Simulation summary

With r2SCAN+rVV10, we obtain for monoclinic SrMg(BF4)F3 (No. 11) a net magnetic moment μ of 0.00 μ_B/atom.
With r2SCAN+rVV10, we obtain for La4P3 (R-3m) a ΔH_f of -1.52 eV atom⁻¹.
Calculations on monoclinic RbNaCu6S4 (No. 8) with DD-r2SCANH with spin-orbit coupling yield a difference between the lowest direct and fundamental band gaps (E_dir − E_g) in DD-r2SCANH of 0.00 eV.
Calculations on tetragonal U2FeSb4 (No. 115) with PBE yield a maximum on-site magnetic moment of 1.83 μB, a saturation magnetic polarisation J_s of 0.00 T and an absolute spin polarisation at the Fermi level of 0.0 %.